First-principles data

compound & case & theory & remark & result \\
\hline
elementary step acac* + N$_2$H$_4$* -> Hacac* + NH$_2$NH* on the Mo(321) surface & Hacac: acetylacetone (enol), acac: acetylacetonate & harmonic transition-state theory on optB88-vdW//rev-vdW-DF2 & the same calculation in rev-vdW-DF2 missed its lab check on barriers & 200 °C forward rate constant per site at unit coverages, log10(k/s⁻¹) 1.8; 300 °C forward rate constant per site at unit coverages, log10(k/s⁻¹) 3.7; 400 °C forward rate constant per site at unit coverages, log10(k/s⁻¹) 5.0; log10 of the backward rate constant in site⁻¹ s⁻¹ at 300 °C and unit coverages 4.6 \\
dissociation step *CCHCHC(CH)CHC → *CCHCHCCHC + *CH on the (0001) facet of Ru & - & harmonic transition-state theory on r2SCAN+rVV10//rev-vdW-DF2 & the same calculation in rev-vdW-DF2 missed its lab check on barriers & log10(k$_f$/s⁻¹) at 200 °C 5.9; log10(k$_f$/s⁻¹) at 300 °C 7.2; log10(k$_f$/s⁻¹) at 400 °C 8.2; log10 of the backward rate constant in site⁻¹ s⁻¹ at 300 °C and unit coverages 2.1 \\
the reaction NH3* + I* → NH2* + HI* on Ir(111) & - & harmonic transition-state theory on r2SCAN+rVV10//rev-vdW-DF2 & the same calculation in rev-vdW-DF2 missed its lab check on barriers; no saddle, and the path may rise further & 200 °C forward rate constant per site at unit coverages, log10(k/s⁻¹) -15.7; 300 °C forward rate constant per site at unit coverages, log10(k/s⁻¹) -10.5; 400 °C forward rate constant per site at unit coverages, log10(k/s⁻¹) -6.8; log10 of the backward rate constant in site⁻¹ s⁻¹ at 300 °C and unit coverages 8.1 \\
Cl loss from MoOCl$_4$* to form MoOCl$_3$* and Cl* on the Si-terminated (112) facet of tetragonal-phase MoSi$_2$ already carrying 16.9 Si adatoms per nm² & A = 1.24 nm² & harmonic transition-state theory on rev-vdW-DF2 & this method missed its lab check on clean surfaces' barriers; the surface itself rearranges; the layer rearranges into a lower form than its reference; the layer has a lower arrangement that the search missed; the saddle has no imaginary mode on a rigid slab; counts from the reactant's rearranged layer; the saddle is mainly another motion than the bond's breaking; may be too fast, as any rise to the separated fragments isn't counted & log10(k$_f$/s⁻¹) at 200 °C 9.4; log10(k$_f$/s⁻¹) at 300 °C 10.0; log10(k$_f$/s⁻¹) at 400 °C 10.4 \\
dissociation of adsorbed Hacac into adsorbed acac and H on Rh(211) & Hacac: acetylacetone (enol), acac: acetylacetonate & harmonic transition-state theory on rev-vdW-DF2 & this method missed its lab check on barriers & log10(k$_f$/s⁻¹) at 200 °C 7.2; log10(k$_f$/s⁻¹) at 300 °C 8.2; log10(k$_f$/s⁻¹) at 400 °C 9.0; log10 of the backward rate constant in site⁻¹ s⁻¹ at 300 °C and unit coverages 4.5; log10 of the reactive sticking coefficient at 300 °C 0.0 \\
surface reaction Al(C$_2$H$_5$)$_3$I* + TaI$_4$* ⟶ Al(C$_2$H$_5$)$_2$I* + Ta(C$_2$H$_5$)I$_4$* on the Al-terminated Al$_3$Ta(110) slab & - & harmonic transition-state theory on r2SCAN+rVV10//rev-vdW-DF2 & the same calculation in rev-vdW-DF2 missed its lab check on barriers & 200 °C forward rate constant per site at unit coverages, log10(k/s⁻¹) -4.6; 300 °C forward rate constant per site at unit coverages, log10(k/s⁻¹) -1.8; 400 °C forward rate constant per site at unit coverages, log10(k/s⁻¹) 0.2; log10 of the backward rate constant in site⁻¹ s⁻¹ at 300 °C and unit coverages 1.9 \\
dissociation step *Si(CH$_3$)(CHCH$_2$) → *SiCHCH$_2$ + *CH$_3$ on the (111) facet of Cu & - & harmonic transition-state theory on RPBE//rev-vdW-DF2 & - & log10(k$_f$/s⁻¹) at 200 °C 1.9; log10(k$_f$/s⁻¹) at 300 °C 3.9; log10(k$_f$/s⁻¹) at 400 °C 5.3; log10 of the backward rate constant in site⁻¹ s⁻¹ at 300 °C and unit coverages 9.6 \\
reaction MoCl* + H* → Mo* + HCl* on Mo/N-terminated β-Mo2N(001) & - & harmonic transition-state theory on rev-vdW-DF2 & this method missed its lab check on barriers & 200 °C forward rate constant per site at unit coverages, log10(k/s⁻¹) -18.1; 300 °C forward rate constant per site at unit coverages, log10(k/s⁻¹) -12.7; 400 °C forward rate constant per site at unit coverages, log10(k/s⁻¹) -8.9; log10 of the backward rate constant in site⁻¹ s⁻¹ at 300 °C and unit coverages 7.8 \\
the reaction SiH3SiHSiH3* → SiH3SiH* + SiH3* on Co/Si-terminated CoSi(100) & - & harmonic transition-state theory on rev-vdW-DF2 & this method missed its lab check on barriers & log10(k$_f$/s⁻¹) at 200 °C 2.8; log10(k$_f$/s⁻¹) at 300 °C 4.6; log10(k$_f$/s⁻¹) at 400 °C 5.8; log10 of the backward rate constant in site⁻¹ s⁻¹ at 300 °C and unit coverages 8.3 \\
O-transfer step from adsorbed HCOO to the W(110) surface, HCOO* → HCO* + O* & - & harmonic transition-state theory on rev-vdW-DF2 & this method missed its lab check on barriers; the saddle has no imaginary mode on a rigid slab; the saddle is mainly another motion than the bond's breaking & log10(k$_f$/s⁻¹) at 200 °C 11.1; log10(k$_f$/s⁻¹) at 300 °C 11.5; log10(k$_f$/s⁻¹) at 400 °C 11.7; log10 of the backward rate constant in site⁻¹ s⁻¹ at 300 °C and unit coverages -3.9 \\
the reaction NbBr5* + SiH3* → NbBr4* + SiH3Br* on Si-terminated NbSi2(10-12) & - & harmonic transition-state theory on rev-vdW-DF2 & this method missed its lab check on barriers; the surface itself rearranges; the barrier may be too low, as DFT didn't follow the whole path & 200 °C forward rate constant per site at unit coverages, log10(k/s⁻¹) 1.9; 300 °C forward rate constant per site at unit coverages, log10(k/s⁻¹) 3.8; 400 °C forward rate constant per site at unit coverages, log10(k/s⁻¹) 5.2; log10 of the backward rate constant in site⁻¹ s⁻¹ at 300 °C and unit coverages 1.2 \\
Al–Br scission in adsorbed Al(N(CH$_3$)$_2$)2Br yielding surface-bound Al(N(CH$_3$)$_2$)2 and Br fragments on Al/Sc-terminated Al$_3$Sc(111) & - & harmonic transition-state theory on optB88-vdW//rev-vdW-DF2 & the same calculation in rev-vdW-DF2 missed its lab check on barriers & log10(k$_f$/s⁻¹) at 200 °C 11.1; log10(k$_f$/s⁻¹) at 300 °C 11.6; log10(k$_f$/s⁻¹) at 400 °C 12.0; log10 of the backward rate constant in site⁻¹ s⁻¹ at 300 °C and unit coverages 9.5; log10 of the reactive sticking coefficient at 300 °C 0.0 \\
SiFI3(a) → SiI3(a) + F(a) on NiSi(111)-Ni/Si & - & harmonic transition-state theory on rev-vdW-DF2 & this method missed its lab check on barriers; the path may rise further; only an estimate, as no saddle converged; further bonds break past the saddle & log10(k$_f$/s⁻¹) at 200 °C 9.4; log10(k$_f$/s⁻¹) at 300 °C 9.9; log10(k$_f$/s⁻¹) at 400 °C 10.3; log10 of the backward rate constant in site⁻¹ s⁻¹ at 300 °C and unit coverages -4.4; log10 of the reactive sticking coefficient at 300 °C -1.5 \\
elementary step CH$_3$NH* → CH$_3$* + NH* on IrAl(110) with mixed Al/Ir termination & - & harmonic transition-state theory on rev-vdW-DF2 & this method missed its lab check on barriers; a lower path, on which other bonds change too, may exist & log10(k$_f$/s⁻¹) at 200 °C -6.2; log10(k$_f$/s⁻¹) at 300 °C -2.7; log10(k$_f$/s⁻¹) at 400 °C -0.1; log10 of the backward rate constant in site⁻¹ s⁻¹ at 300 °C and unit coverages -5.4 \\